Calculated properties

crystal  space group  system  theory  remark  result
Mg4Pt2InAl  P-6m2, hexagonal  -  r²SCAN+SOC  -  D(E) averaged from about 0.4 eV below to about 0.4 eV above EF 0.289 states/eV per atom
MgTiPdIn  P4mm  neutral Mg vacancy, 32-atom cell  N12  -  D(E) averaged from about 0.4 eV below to about 0.4 eV above EF 0.853 states/eV per atom
V2MoSi2  P4/mbm  -  HISS  -  D(E) averaged from about 0.4 eV below to about 0.4 eV above EF 0.410 states/eV per atom
Pd3Ge  I4/mcm, tetragonal  Cu-on-Pd substitution (13-fold site), 1 out of 24  r²SCAN  -  D(E) averaged from about 0.4 eV below to about 0.4 eV above EF 0.281 states/eV per atom
Hf2BN  Cmcm, orthorhombic  -  r²SCAN+SOC  -  D(E) averaged from about 0.4 eV below to about 0.4 eV above EF 0.285 states/eV per atom
CaScS2  R-3m, rhombohedral  -  AM05  -  D(E) averaged from about 0.4 eV below to about 0.4 eV above EF 0.421 states/eV per atom
Ta3Zr3GaBi2  P-62m, hexagonal  -  vdW-DF3-opt2  doubtful: the cell's symmetry or starting geometry may have kept it from a lower structure  D(E) averaged from about 0.4 eV below to about 0.4 eV above EF 0.935 states/eV per atom
Ni2As  Fm-3m, cubic  -  r²SCAN  -  D(E) averaged from about 0.4 eV below to about 0.4 eV above EF 0.793 states/eV per atom
Sr3Rh4Bi4  I-42m, tetragonal  -  r²SCAN  -  D(E) averaged from about 0.4 eV below to about 0.4 eV above EF 0.598 states/eV per atom; spin polarization near the Fermi level 20.71 %; maximum local spin moment 0.397 μ_B
Pt9InSn2  P4/mmm, tetragonal  Au-on-Pt substitution (site 3 of 4), 1 out of 36  vdW-DF2  -  D(E) averaged from about 0.4 eV below to about 0.4 eV above EF 0.429 states/eV per atom
La4BiAsSe2  P2/m  neutral Bi interstitial, 32-atom cell  r²SCAN  -  D(E) averaged from about 0.4 eV below to about 0.4 eV above EF 0.438 states/eV per atom
TiPd5Sb  P4/mmm, tetragonal  -  OFR2  -  D(E) averaged from about 0.4 eV below to about 0.4 eV above EF 0.644 states/eV per atom
cubic antiperovskite copper palladium nitride  -  C-on-N substitution, 1 out of 8  r²SCAN+rVV10  -  D(E) averaged from about 0.4 eV below to about 0.4 eV above EF 0.131 states/eV per atom
HfTaNb  P3m1, trigonal  vanadium-on-Nb substitution, 1 out of 9  HSEsol  -  D(E) averaged from about 0.4 eV below to about 0.4 eV above EF 0.961 states/eV per atom
FeCo2S4  I4_1/amd, tetragonal  -  HSE06  -  D(E) averaged from about 0.4 eV below to about 0.4 eV above EF 0.575 states/eV per atom
TiMo6Co  C2/m, monoclinic  neutral Mo monovacancy (next to 2 Co, 10 Mo and 2 Ti), simulation box of 24 atoms  r²SCAN+rVV10  -  D(E) averaged from about 0.4 eV below to about 0.4 eV above EF 0.802 states/eV per atom; spin polarization near the Fermi level 7.10 %; total magnetization of the cell 6.044 μ_B; maximum local spin moment 1.846 μ_B